DFT results

Formula & Space group & Case & Theory & Remark & Result & expt. \\
\hline
Sc3CrO6 & R-3 & temperature: 300 & Boltzmann equation in r²SCAN & without scattering by spins & mean lattice thermal conductivity in r2SCAN at 300 K 18.8 W/(m K); lattice thermal conductivity in its worst direction at 300 K by the Boltzmann equation in r2SCAN 17.35 W/(m K); ratio of the best direction's lattice thermal conductivity to the worst's at 300 K by the Boltzmann equation in r2SCAN 1.13 & - \\
kesterite Ag$_2$ZnSiS$_4$ & - & temperature: 300 & Boltzmann equation in r²SCAN & - & mean lattice thermal conductivity in r2SCAN at 300 K 0.722 W/(m K); lattice thermal conductivity in its worst direction at 300 K by the Boltzmann equation in r2SCAN 0.60 W/(m K); ratio of the best direction's lattice thermal conductivity to the worst's at 300 K by the Boltzmann equation in r2SCAN 1.32; mean width of the phonons, as a share of their frequency, at 300 K by the Boltzmann equation in r2SCAN 4.46 %; share of the lattice thermal conductivity that is tunnelling between modes at 300 K by the Boltzmann equation in r2SCAN 17.84 % & - \\
Ca2 Ge3 O8 & No. 12 & temperature: 300 & Boltzmann equation in r²SCAN & - & mean lattice thermal conductivity in r2SCAN at 300 K 7.5 W/(m K); lattice thermal conductivity in its worst direction at 300 K by the Boltzmann equation in r2SCAN 6.04 W/(m K); ratio of the best direction's lattice thermal conductivity to the worst's at 300 K by the Boltzmann equation in r2SCAN 1.64; mean width of the phonons, as a share of their frequency, at 300 K by the Boltzmann equation in r2SCAN 2.49 %; share of the lattice thermal conductivity that is tunnelling between modes at 300 K by the Boltzmann equation in r2SCAN 6.46 % & - \\
O4 Sn1 Zr1 & No. 13 & temperature: 300 & Boltzmann equation in r²SCAN & - & mean lattice thermal conductivity in r2SCAN at 300 K 12.4 W/(m K); lattice thermal conductivity in its worst direction at 300 K by the Boltzmann equation in r2SCAN 10.00 W/(m K); ratio of the best direction's lattice thermal conductivity to the worst's at 300 K by the Boltzmann equation in r2SCAN 1.41; mean width of the phonons, as a share of their frequency, at 300 K by the Boltzmann equation in r2SCAN 1.35 %; share of the lattice thermal conductivity that is tunnelling between modes at 300 K by the Boltzmann equation in r2SCAN 3.08 % & - \\
CdZn4Te5 & I-4 & temperature: 300 & Boltzmann equation in r²SCAN & - & mean lattice thermal conductivity in r2SCAN at 300 K 8 W/(m K); lattice thermal conductivity in its worst direction at 300 K by the Boltzmann equation in r2SCAN 7.52 W/(m K); ratio of the best direction's lattice thermal conductivity to the worst's at 300 K by the Boltzmann equation in r2SCAN 1.10; mean width of the phonons, as a share of their frequency, at 300 K by the Boltzmann equation in r2SCAN 1.09 %; share of the lattice thermal conductivity that is tunnelling between modes at 300 K by the Boltzmann equation in r2SCAN 1.40 % & - \\
S2 Se1 Tb2 & No. 62 & temperature: 300 & Boltzmann equation in r²SCAN & - & mean lattice thermal conductivity in r2SCAN at 300 K 3.38 W/(m K); lattice thermal conductivity in its worst direction at 300 K by the Boltzmann equation in r2SCAN 2.74 W/(m K); ratio of the best direction's lattice thermal conductivity to the worst's at 300 K by the Boltzmann equation in r2SCAN 1.63; mean width of the phonons, as a share of their frequency, at 300 K by the Boltzmann equation in r2SCAN 1.48 %; share of the lattice thermal conductivity that is tunnelling between modes at 300 K by the Boltzmann equation in r2SCAN 5.51 % & - \\
As4 Cd1 Ga4 Se1 & No. 160 & temperature: 300 & Boltzmann equation in r²SCAN & - & mean lattice thermal conductivity in r2SCAN at 300 K 11.59 W/(m K); lattice thermal conductivity in its worst direction at 300 K by the Boltzmann equation in r2SCAN 6.04 W/(m K); ratio of the best direction's lattice thermal conductivity to the worst's at 300 K by the Boltzmann equation in r2SCAN 2.38; mean width of the phonons, as a share of their frequency, at 300 K by the Boltzmann equation in r2SCAN 0.82 %; share of the lattice thermal conductivity that is tunnelling between modes at 300 K by the Boltzmann equation in r2SCAN 1.20 % & - \\
diamond cubic elemental silicon & No. 227 & temperature: 300 & Boltzmann equation in r²SCAN & - & mean lattice thermal conductivity in r2SCAN at 300 K 163.1 W/(m K); lattice thermal conductivity in its worst direction at 300 K by the Boltzmann equation in r2SCAN 163.08 W/(m K); ratio of the best direction's lattice thermal conductivity to the worst's at 300 K by the Boltzmann equation in r2SCAN 1.00; mean width of the phonons, as a share of their frequency, at 300 K by the Boltzmann equation in r2SCAN 0.30 %; share of the lattice thermal conductivity that is tunnelling between modes at 300 K by the Boltzmann equation in r2SCAN 1.00 % & thermal conductivity 1.48 W/(cm K) (diamond, 300 K) \\
HfO2 & Pbcn & temperature: 300 & Boltzmann equation in r²SCAN & - & mean lattice thermal conductivity in r2SCAN at 300 K 13.27 W/(m K); lattice thermal conductivity in its worst direction at 300 K by the Boltzmann equation in r2SCAN 9.66 W/(m K); ratio of the best direction's lattice thermal conductivity to the worst's at 300 K by the Boltzmann equation in r2SCAN 1.57; mean width of the phonons, as a share of their frequency, at 300 K by the Boltzmann equation in r2SCAN 1.34 %; share of the lattice thermal conductivity that is tunnelling between modes at 300 K by the Boltzmann equation in r2SCAN 2.43 % & HfO2 (phase not stated): thermal conductivity 1.73 W/(m K) (ceramic) \\
Hf1 O4 V1 & No. 13 & temperature: 300 & Boltzmann equation in r²SCAN & without scattering by spins & mean lattice thermal conductivity in r2SCAN at 300 K 8.72 W/(m K); lattice thermal conductivity in its worst direction at 300 K by the Boltzmann equation in r2SCAN 6.48 W/(m K); ratio of the best direction's lattice thermal conductivity to the worst's at 300 K by the Boltzmann equation in r2SCAN 1.56 & - \\
Sc2CS & P63/mmc & temperature: 300 & Boltzmann equation in r²SCAN & without scattering by electrons & mean lattice thermal conductivity in r2SCAN at 300 K 16.17 W/(m K); lattice thermal conductivity in its worst direction at 300 K by the Boltzmann equation in r2SCAN 13.83 W/(m K); ratio of the best direction's lattice thermal conductivity to the worst's at 300 K by the Boltzmann equation in r2SCAN 1.25 & - \\
Ba1 O3 Zn2 & No. 33 & temperature: 300 & Boltzmann equation in r²SCAN & - & mean lattice thermal conductivity in r2SCAN at 300 K 2.12 W/(m K); lattice thermal conductivity in its worst direction at 300 K by the Boltzmann equation in r2SCAN 1.89 W/(m K); ratio of the best direction's lattice thermal conductivity to the worst's at 300 K by the Boltzmann equation in r2SCAN 1.35; mean width of the phonons, as a share of their frequency, at 300 K by the Boltzmann equation in r2SCAN 2.93 %; share of the lattice thermal conductivity that is tunnelling between modes at 300 K by the Boltzmann equation in r2SCAN 15.13 % & - \\